compound & system & functional & remark & transition level above valence band of 4H-SiC (+2/+1) [eV] \\
\hline
V_C near the SiO$_2$/4H-SiC(1-100) interface & site coordinated to 4 Si in the 4H-SiC layer, at a distance of 1.2 Å from interface 2 & TASK & one site in one model; a metastable level in HSE06; not converged with the cell's size; the same calculation in HSE06 missed its lab check & 1.58 \\